First-principles data

When ZrCl4 adsorbed on a full inhibitor layer of butanethiol (bound by BuSH → C4H9S* + ½ H2; 5.6 per nm²) on clean TiN(100) (1.78 nm² slab cell, gas phase at 10 Pa) is calculated with transition-state theory on rev-vdW-DF2//r²SCAN+rVV10 (remark: not checked against measurements; the reference layer relaxed to a lower form; with estimated vibrations), the log10 of the fractional coverage of physisorbed or chemisorbed intact molecules in equilibrium with the gas at 250 °C, not counting reactions is -10.5. When MoCl5 adsorbed on a full inhibitor layer of isopropanol (bound by iPrOH → C3H7O* + ½ H2; 3.9 per nm²), less one molecule per cell, on Mo (110), bare (1.54 nm² slab cell, gas phase at 10 Pa) is calculated with transition-state theory on r²SCAN+rVV10 (remark: not checked against measurements; the inhibitors move aside, over an unknown barrier; with estimated vibrations), the log10 of the fractional coverage of physisorbed or chemisorbed intact molecules in equilibrium with the gas at 400 °C, not counting reactions is 0.0.